With PBEsol, we obtain for 1T-titanium(IV) telluride (remark: doubtful: it includes the strain energy of another functional's geometry) a formation energy from the elements of -0.71 eV per atom. Experimentally, TiTe2 (P-3m1) has a formation enthalpy of -50.9 kcal/mol.
With HSE06, we obtain for Br2IK (space group R-3m) a formation energy from the elements of -1.07 eV per atom.
Calculations on H6LiNa2Rh (space group Fm-3m) with LAK (remark: doubtful: it includes the strain energy of another functional's geometry) yield a formation energy from the elements of -0.45 eV per atom.
Calculations on SrOs2O6 (space group P-31m) with LDA (remark: doubtful: it includes the strain energy of another functional's geometry) yield a formation energy from the elements of -1.79 eV per atom.
With PBEsol, we obtain for Ge2Sn3 (space group Imm2) a formation energy from the elements of 0.04 eV per atom.
With r²SCAN+rVV10, we obtain for Al10Co4TaTi (space group C2/m) a formation energy from the elements of -0.12 eV per atom.
Calculations on Co2Ga3RhZr3 (space group P-62m) with r2SCAN yield a formation energy from the elements of -0.64 eV per atom.
With PET-OMat-S (machine-learned potential), we obtain for Zn3Zr2 (space group Fdd2) a formation energy from the elements of -0.25 eV per atom.